crystal & space group & system & theory & remark & result \\
\hline
rutile (TiO$_{2}$) & - & Ag at the Ti position (Ag$_\text{Ti}$), charge +1, atom: O with 2 Ti at 1.95 to 2.01 Å and 1 Ag at 2.00 Å, 2.0 Å from the defect & r2SCAN ΔSCF & such values missed their lab check; metastable, as the same atoms form a lower defect; less sure, as charge may have moved towards the hole & change in oxygen 1s binding energy from its perfect-crystal value 0.04 eV; ΔE$_{B}$(O 1s) due to final-state effects (vs. the pristine host) -0.59 eV \\
HfO$_{2}$ on InGa$_{3}$Zn$_{2}$O$_{8}$ (both amorphous) & - & O atom (bonded to 1 Ga at 1.98 Å and 3 Hf at 2.19 to 2.35 Å; 2.2 Å from the defect's centre; 1.4 Å into the amorphous HfO2 from the interface) at an O vacancy (charge +2; 2.0 Å into the amorphous HfO2 from the interface) in a stack & r2SCAN ΔSCF on HSE06 geometries & atoms' shifts narrowly missed their lab check; one small model of the interface & O 1s chemical shift relative to the same atom in the absence of the defect 0.33 eV \\
monoclinic HfO2(001) on amorphous SiO2 & - & O atom (bonded to 2 Si at 1.58 to 1.70 Å with an angle of 133°; 3.1 Å from the defect's centre; 2.8 Å into the amorphous SiO2 from the interface) at an O vacancy with added 2 F (charge -2; 0.2 Å into the amorphous SiO2 from the interface) in a stack & HSE06 ΔSCF & atoms' shifts narrowly missed their lab check; one small model of the interface; atoms move off their sites & O 1s chemical shift relative to the same atom in the absence of the defect -2.81 eV \\
amorphous 3:2:1 indium-gallium-zinc oxide & - & O atom (neighbours In at 2.09 Å (which has 5 O), In at 2.09 Å (5 O), Zn at 2.17 Å (5 O), In at 2.39 Å (7 O)), quenched sample no. 6, free of defects & LAK ΔSCF on r2SCAN geometries & not checked against measurements; a learned potential made the glass & O 1s BE shift vs. mean O BE of the defect-free film 0.13 eV \\
a-Ga-Zn-O (cation ratio Ga:Zn = 5:1) & - & O atom (neighbours Ga at 1.84 Å (which has 4 O), Ga at 1.87 Å (4 O), Ga at 1.88 Å (5 O); 1.93 Å from the defect) at an O vacancy (charge +2; the missing O was bonded to 3 Ga; nearest metals Ga at 2.0 Å, Ga at 2.1 Å, Ga at 2.7 Å, Ga at 2.9 Å and Ga at 3.3 Å) & r2SCAN ΔSCF & not checked against measurements; a learned potential made the glass; includes a lasting rearrangement of the glass; without the cell's charged background, about 0.2 eV higher per unit of positive charge & O 1s BE shift vs. mean O BE of the defect-free film 0.61 eV \\
clean AlN(10-10) slab & - & O atom (bonded to C, and to Al of the surface; O-C 1.30 Å, O-surface Al 1.90 Å) of intact adsorbed CoCp(CO)2, adsorption density 1.08 nm⁻² & r2SCAN ΔSCF on r2SCAN+rVV10 geometries & not checked against measurements & core-level O 1s binding-energy shift (relative to O bonded to C in gaseous CoCp(CO)2) -1.95 eV; initial-state part of the O 1s shift (relative to O bonded to C in gaseous CoCp(CO)2) -0.62 eV; final-state (screening) part of the O 1s shift (relative to O bonded to C in gaseous CoCp(CO)2) -1.33 eV \\
a-In-Zn-O (cation ratio In:Zn = 5:1) & - & O atom (of a hydroxyl; neighbours Zn at 2.17 Å (which has 4 O), In at 2.20 Å (5 O), In at 2.34 Å (3 O); H at 1.009 Å; 1.01 Å from the defect) at interstitial H (charge -1; as a hydroxyl; nearest metals Zn at 2.2 Å, In at 2.4 Å, In at 2.5 Å, In at 2.7 Å and In at 3.1 Å) & LAK ΔSCF on r2SCAN geometries & a learned potential made the glass; the structure isn't a minimum in HSE06; it may ionize in a larger cell; metals trap two of the electrons, and in HSE06 such forms are almost never as stable as charge +1; includes a lasting rearrangement of the glass; without the cell's charged background, about 0.2 eV higher per unit of positive charge & O 1s BE shift vs. mean O BE of the defect-free film 1.34 eV \\
a-Al$_{2}$O$_{3}$/bixbyite In$_{2}$O$_{3}$(001) & - & O atom (bonded to 4 Al at 1.85 to 2.11 Å; 4.6 Å from the defect's centre; 5.1 Å into the amorphous Al2O3 from the interface) at an O vacancy (charge 0; 1.9 Å into the amorphous Al2O3 from the interface) in a stack & PBEsol ΔSCF on HSE06 geometries & atoms' shifts narrowly missed their lab check; one small model of the interface & O 1s chemical shift relative to the same atom in the absence of the defect 0.88 eV; initial-state component of the O 1s CLS vs. the same atom in the defect-free cell 1.11 eV; screening part of the defect-induced O 1s core-level shift (same atom, with vs. without the defect) -0.23 eV \\
amorphous HfO2 on amorphous In2O3 & - & O atom (bonded to 1 H at 0.97 Å and 2 In at 2.08 to 2.19 Å; bonded to the added H; 3.2 Å into the amorphous In2O3 from the interface) at an In vacancy with added 3 H (charge +2; 3.5 Å into the amorphous In2O3 from the interface) in a stack & PBEsol ΔSCF on HSE06 geometries & atoms' shifts narrowly missed their lab check; one small model of the interface; includes a wider rearrangement of the stack & O 1s chemical shift relative to the same atom in the absence of the defect 1.78 eV; initial-state component of the O 1s CLS vs. the same atom in the defect-free cell 0.87 eV; screening part of the defect-induced O 1s core-level shift (same atom, with vs. without the defect) 0.91 eV \\
A-La$_{2}$O$_{3}$ & - & O–Y complex (O$_\text{i}$–Y$_\text{La}$), charge +2, on the O site with 4 La at 2.37 to 2.45 Å, atom: O with 1 O at 1.47 Å, 1 Y at 2.33 Å and 3 La at 2.48 to 3.21 Å, part of the defect & r2SCAN ΔSCF & such values missed their lab check & O 1s XPS chemical shift vs. the mean of all oxygen sites in the defect-free crystal 3.15 eV; O 1s initial-state CLS vs. site-averaged O in the defect-free host 2.70 eV; screening contribution to the O 1s binding-energy shift vs. the oxygen site average in the pristine crystal 0.45 eV \\
amorphous In-Zn oxide (In:Zn = 1:2) & - & O atom (neighbours Zn at 1.89 Å (which has 3 O), Zn at 2.07 Å (4 O), In at 2.29 Å (6 O), In at 2.32 Å (5 O); 2.3 Å from the defect) at an O vacancy (charge 0; the missing O was bonded to 5 Zn; nearest metals Zn at 1.7 Å, Zn at 1.8 Å, Zn at 2.0 Å, Zn at 2.1 Å and Zn at 2.5 Å) & LAK ΔSCF on r2SCAN geometries & not checked against measurements; a learned potential made the glass; it may ionize in a larger cell & O 1s BE shift vs. mean O BE of the defect-free film 0.03 eV \\
Ti$_{3}$AlC(001)/a-HfO$_{2}$/Ti$_{3}$AlC(001) stack & - & O atom (bonded to 4 Hf at 2.03 to 2.81 Å; 3.4 Å from the defect's centre; 4.5 Å into the amorphous HfO2 from the electrode's outer plane) at N on O's site (1.6 Å into the amorphous HfO2 from the electrode's outer plane) in a stack & LAK ΔSCF on r2SCAN geometries & atoms' shifts narrowly missed their lab check; one small model of the interface; the stack's own moments are left out; the shift's zero is unsure by a few tenths of an eV & ΔE$_{B}$(O 1s) relative to the mean E$_{B}$ 3 to 5.5 Å from the metal in amorphous HfO$_{2}$ without the defect -0.52 eV \\
In$_{2}$O$_{3}$ (amorphous) & - & O atom (of a hydroxyl; neighbours In at 2.24 Å (which has 5 O), In at 2.33 Å (6 O), In at 2.34 Å (6 O); H at 0.971 Å; 0.97 Å from the defect) at interstitial H (charge -1; as a hydroxyl; nearest metals In at 2.5 Å, In at 2.6 Å, In at 2.6 Å, In at 2.7 Å and In at 3.0 Å) & LAK ΔSCF on r2SCAN geometries & a learned potential made the glass; it may ionize in a larger cell; metals trap two of the electrons, and in HSE06 such forms are almost never as stable as charge +1; includes a lasting rearrangement of the glass; without the cell's charged background, about 0.2 eV higher per unit of positive charge & O 1s BE shift vs. mean O BE of the defect-free film 1.78 eV \\
ZnO & - & F–Ag complex (F$_\text{O}$–Ag$_\text{Zn}$), charge 0, atom: O with 3 Zn at 1.91 to 1.93 Å and 1 Ag at 2.23 Å, 2.2 Å from the defect & r2SCAN ΔSCF & such values missed their lab check & change in oxygen 1s binding energy from its perfect-crystal value -0.61 eV; initial-state O 1s binding-energy shift with respect to the pristine crystal -0.50 eV; ΔE$_{B}$(O 1s) due to final-state effects (vs. the pristine host) -0.11 eV \\
GeO$_{2}$ on (001)-oriented Ge & - & O atom (bonded to 2 Ge at 1.75 to 1.87 Å with an angle of 106°; 2.2 Å from the defect's centre; 2.0 Å into the amorphous GeO2 from the interface) at interstitial H (charge -1; 0.1 Å into the amorphous GeO2 from the interface) in a stack & r2SCAN ΔSCF on HSE06 geometries & atoms' shifts narrowly missed their lab check; one small model of the interface; includes a wider rearrangement of the stack; atoms move off their sites & O 1s binding energy shift relative to the average inside the defect-free amorphous GeO$_{2}$ -1.77 eV \\
amorphous 1:1:4 indium-gallium-zinc oxide & - & O atom (of a hydroxyl; neighbours Zn at 2.05 Å (which has 4 O), Zn at 2.12 Å (5 O), Zn at 2.13 Å (5 O); H at 0.965 Å; 0.97 Å from the defect) at interstitial H (charge -1; as a hydroxyl; nearest metals Zn at 2.5 Å, Zn at 2.5 Å, In at 2.7 Å, Zn at 2.7 Å and Zn at 2.8 Å) & HSE06 ΔSCF on r2SCAN geometries & a learned potential made the glass; metals trap two of the electrons, and in HSE06 such forms are almost never as stable as charge +1; includes a lasting rearrangement of the glass; without the cell's charged background, about 0.2 eV higher per unit of positive charge & O 1s BE shift vs. mean O BE of the defect-free film 1.13 eV \\
amorphous In-Ga-Zn oxide (In:Ga:Zn = 2:1:3) & - & O atom (of a hydroxyl; neighbours Ga at 2.04 Å (which has 5 O), Zn at 2.17 Å (6 O), In at 2.36 Å (5 O); H at 0.972 Å; 0.97 Å from the defect) at interstitial H (charge +1; as a hydroxyl; nearest metals Ga at 2.5 Å, In at 2.5 Å, Ga at 2.8 Å, Zn at 2.9 Å and In at 2.9 Å) & HSE06 ΔSCF on r2SCAN geometries & a learned potential made the glass; without the cell's charged background, about 0.2 eV higher per unit of positive charge & O 1s BE shift vs. mean O BE of the defect-free film 1.59 eV \\
Al$_{2}$O$_{3}$ on the cation-terminated (001) face of In$_{0.5}$Ga$_{0.5}$As & - & O atom (bonded to 1 Al at 1.81 Å, 1 Ga at 1.97 Å and 1 In at 2.15 Å; 5.0 Å from the defect's centre; 0.2 Å into the amorphous Al2O3 from the interface) at an O vacancy (charge +2; at the interface) in a stack & PBEsol ΔSCF on HSE06 geometries & atoms' shifts narrowly missed their lab check; one small model of the interface; the alloy is an ordered stand-in; not converged with the cell's size & O 1s binding energy shift relative to the average inside the defect-free amorphous Al$_{2}$O$_{3}$ -0.36 eV; initial-state component of the O 1s binding-energy shift, referenced to the average peak position inside the pristine a-Al$_{2}$O$_{3}$ 1.10 eV \\
monoclinic HfO$_{2}$ & P2$_{1}$/c, no. 14 & Cu–Si complex (Cu$_\text{i}$–Si$_\text{Hf}$), charge +3, atom: O with 1 Cu at 1.82 Å, 1 Si at 1.86 Å and 2 Hf at 2.43 to 2.52 Å, 1.8 Å from the defect & r2SCAN ΔSCF & such values missed their lab check; less sure, as charge may have moved towards the hole & O 1s core-level shift relative to the same site in the perfect crystal 1.72 eV; O 1s XPS chemical shift vs. the mean of all oxygen sites in the defect-free crystal 1.47 eV; screening contribution to the O 1s binding-energy shift with respect to the corresponding site in the pristine crystal -0.65 eV \\
OH-terminated β-Ga$_{2}$O$_{3}$(010) with 5.8 terminal and 5.8 bridging hydroxyls per nm² & - & O atom (in CHO2; bonded to C, and to Ga of the surface; accepting an H bond from O) of reacted HCOOH (split into CHO2 (on Ga) and H (on O)), adsorption density 0.73 nm⁻² & HSE06 ΔSCF on r2SCAN+rVV10 geometries & not checked against measurements; other products may be lower & O 1s core-electron binding energy shift (ΔCEBE) relative to O bound to C in an isolated HCOOH molecule -1.72 eV \\
amorphous Ga-Zn oxide (Ga:Zn = 2:1) & - & O atom (neighbours Ga at 1.86 Å (which has 4 O), Ga at 1.87 Å (4 O), Zn at 1.98 Å (4 O); 2.4 Å from the defect) at an O vacancy (charge +2; the missing O was bonded to 2 Ga and 1 Zn; nearest metals Zn at 1.7 Å, Ga at 2.2 Å, Ga at 2.6 Å, Ga at 3.1 Å and Zn at 3.1 Å) & r2SCAN ΔSCF & not checked against measurements; a learned potential made the glass; includes a lasting rearrangement of the glass; without the cell's charged background, about 0.2 eV higher per unit of positive charge & O 1s BE shift vs. mean O BE of the defect-free film 0.60 eV \\
amorphous SiO2 on amorphous InGaZnO4 & - & O atom (bonded to 3 Si at 1.76 to 1.81 Å; 4.7 Å from the defect's centre; 5.7 Å into the amorphous SiO2 from the other interface) at an O vacancy (charge +2; 3.0 Å into the amorphous SiO2 from the interface) in a stack & PBEsol ΔSCF on HSE06 geometries & atoms' shifts narrowly missed their lab check; one small model of the interface; includes a wider rearrangement of the stack; atoms move off their sites; includes this model's interface dipole; not converged with the cell's size & O 1s binding energy shift relative to the average inside the defect-free amorphous InGaZnO$_{4}$ 4.34 eV; initial-state component of the O 1s binding-energy shift, referenced to the average peak position inside the pristine a-InGaZnO$_{4}$ 2.89 eV \\
clean RuAl(110) slab & - & O atom (bonded to C; O-C 1.15 Å; one of 2 alike) of intact adsorbed dicobalt hexacarbonyl tert-butylacetylene, adsorption density 1.00 nm⁻² & PBEsol ΔSCF on r2SCAN+rVV10 geometries & not checked against measurements; partly dissociated, with a bond stretched by over 18%; at best metastable, as a reacted form is lower; a charge-transfer final state, so the main line may lie higher & ΔE$_{B}$(O 1s) + Φ(adsorbate-free surface), relative to gaseous Co2(CO)6(HC≡CtBu), O bonded to C -2.49 eV \\
rhombohedral LaAlO3 & R-3c & vacancy of Al next to interstitial H, charge -2, atom: O with 1 H at 0.98 Å, 1 Al at 1.93 Å and 4 La at 2.48 to 2.88 Å, 1.0 Å from the defect & PBEsol ΔSCF on r2SCAN geometries & such values missed their lab check & change in oxygen 1s binding energy from its perfect-crystal value 1.26 eV \\